DFT results

[r2SCAN] PuCl₃ in P6₃/m, (0001) facet, 8.3 Å film: surface energy = 0.22 J/m2
[MACE-MPA-0 (machine-learned potential)] TaNi3 in P63/mmc, (10-10) surface, 8.8 Å film (remark: doubtful: the cell's symmetry or starting geometry may have kept it from a lower structure): surface energy = 2.52 J/m2
[HSE06] CaAuAgIn in F4̄3m, (110) facet, 7.3 Å film (remark: doubtful: it includes the strain energy of another functional's geometry): surface energy = 0.64 J/m2
[HSE06] FePdNi₄ in C2/m, (100) facet, 15.1 Å film (remark: doubtful: it includes the strain energy of another functional's geometry): surface energy = 1.80 J/m2
[MACE-MPA-0 (machine-learned potential)] TaFeRhZn in F4̄3m, (110) facet, 8.5 Å film: surface energy = 2.14 J/m2
[r2SCAN] MgLu₂Ge₂ in P4/mbm, (100) facet, 10.6 Å film: surface energy = 1.52 J/m2
[r2SCAN+SOC] Au₆CuAl₂ in Fmmm, (001) facet, 6.2 Å film (remark: doubtful: it includes the strain energy of another functional's geometry): surface energy = 1.12 J/m2
[PBEsol+D3(BJ)] Cs₃Cl₂Br in P3̄m1, (101̄0) facet, 12.8 Å film: surface energy = 0.47 J/m2
[PET-MAD-S 1.6 (machine-learned potential)] IrRhIn₂ in Fm3̄m, (110) facet, 4.5 Å film: surface energy = 1.37 J/m2
[r2SCAN] Fr₂Pd₃Te₄ in Fmmm, (110) facet, 6.0 Å film: surface energy = 0.50 J/m2
[PBEsol] PdCu₄Zn₅ in P4/mmm, (110) facet, 6.3 Å film (remark: doubtful: the cells may differ in a second way, such as a distortion that only some of them made, so their differences needn't come from the stated change): surface energy = 1.36 J/m2
[HSE06] YWO₄ in C2/c, (010) facet, 10.9 Å film (remark: doubtful: it includes the strain energy of another functional's geometry): surface energy = 0.58 J/m2
[HSE06] Mn₂CrGeN in I4/mcm, (100) facet, 7.8 Å film (remark: doubtful: it includes the strain energy of another functional's geometry): surface energy = 0.73 J/m2
[SevenNet-0+D3(BJ) (machine-learned potential)] MgSnPAs in Cc, (010) facet, 8.5 Å film: surface energy = 0.74 J/m2
[LDA] Pb2O3 in P21/c, (001) surface, 3.6 Å film (remark: doubtful: it includes the strain energy of another functional's geometry): surface energy = 0.81 J/m2
[r2SCAN] NbNi₂ in Cmcm, (110) facet, 7.7 Å film (remark: doubtful: it includes the strain energy of another functional's geometry): surface energy = 2.34 J/m2